Calculated properties

We ran HSE06+D3(BJ) on an In_Te center in SnTeS4 (space group Pmn2_1, no. 31) (1 in 4) and found that its theoretical gap between filled and empty levels is 0.000 eV.